Calculated properties

## intermetallic Ba<sub>6</sub>Sr<sub>8</sub>Ni (R-3), (11-20)-oriented surface, 11.3 Å thin film
MACE-MPA-0 (machine-learned potential) results
E<sub>surf</sub>: 0.3 J m-2

## GeSb2Te4, sheet
DFT-PBEsol results
remark: doubtful
CBM depth below vacuum: 4.7 eV

## intermetallic Zr<sub>3</sub>Pd<sub>5</sub> (P4/mmm), (110)-oriented surface, 4.9 Å thin film
DFT-HSE06 results
DOS near E<sub>F</sub> (about ±0.2 eV): 0.578 states/eV per atom

## Ba3Ca3As2P4 (P-62m), Sb substituting for As, 1 in 6
MACE-MPA-0 (machine-learned potential) results
ΔE<sub>sub</sub>: 0.4 eV

## lanthanum platinum nickel arsenide La<sub>2</sub>PtNi<sub>3</sub>As<sub>4</sub> (C222), Co-for-Ni substitution (5-fold site), 1/9 substitution
DFT-r2SCAN results
lattice parameter a: 6.085 Å
length of lattice vector b: 6.086 Å
unit-cell edge length c: 9.529 Å
mean distance between the dopant and its 5 nearest neighbours: 2.353 Å
relative variation of the volume per atom: -0.344 %

## AgIBr<sub>2</sub> (C2/m), (100)-oriented surface, 3.7 Å thin film
DFT-HSE06 results
calculated electronic band gap: 2.0 eV

## intermetallic TaNbWAl<sub>9</sub> (Fmm2), neutral antisite W on the Al sublattice (next to 8 Al, 2 Nb and 2 Ta), supercell of 36 atoms
r²SCAN+SOC results
DOS near E<sub>F</sub> (about ±0.4 eV): 0.334 states/eV per atom

## Li<sub>2</sub>PbS<sub>2</sub>Se (Cmc2<sub>1</sub>)
LAK results
volume per atom: 25 Å3/atom

## intermetallic MgAg<sub>3</sub>Ga<sub>3</sub> (R-3), (10-11)-oriented surface, 12.2 Å thin film
DFT-PBEsol results
E<sub>surf</sub>: 0.9 J m-2

## hafnium molybdenum silicide Hf<sub>2</sub>Mo<sub>3</sub>Si (P6<sub>3</sub>/mmc), neutral antisite Si on the Hf sublattice, 36-atom host supercell, chemical potentials taken from the elemental phases
PET-OMAD-S (machine-learned potential) results
formation enthalpy: 1.5 eV

## Ba<sub>2</sub>Ca<sub>2</sub>Ag<sub>4</sub>Te<sub>3</sub>SF<sub>4</sub> (I4mm)
DFT-PBEsol results
excess enthalpy over a mechanical mixture of P4mm BaCaAg<sub>2</sub>Te<sub>2</sub>F<sub>2</sub> and P4mm BaCaAg<sub>2</sub>S<sub>2</sub>F<sub>2</sub>: 19.58 meV atom⁻¹

## intermetallic ScZrRuIr (F-43m), W-for-Sc substitution, 1/8 substitution
AM05 results
DOS near E<sub>F</sub> (about ±0.4 eV): 0.621 states/eV per atom

## Y<sub>2</sub>CoNiB<sub>2</sub>N<sub>2</sub> (P-4m2)
DFT-r2SCAN results
lattice parameter a: 3.469 Å
unit-cell edge length c: 7.473 Å

## intermetallic V<sub>7</sub>Pd (Im-3m)
DFT-HSE06 results
calculated electronic band gap: 0.0 eV

## barium osmium fluoride BaOsF<sub>6</sub> (R-3), (11-20)-oriented surface, 7.5 Å thin film
AM05 results
remark: doubtful: it includes the strain energy of another functional's geometry
E<sub>surf</sub>: 0.2 J m-2

## MgBeHg6S8 (F-43m)
DFT-PBEsol results
directionally averaged hole effective mass (harmonic mean): 0.803 m0
excess enthalpy over a mechanical mixture of P-43m BeHg<sub>3</sub>S<sub>4</sub> and P-43m MgHg<sub>3</sub>S<sub>4</sub>: 16.74 meV atom⁻¹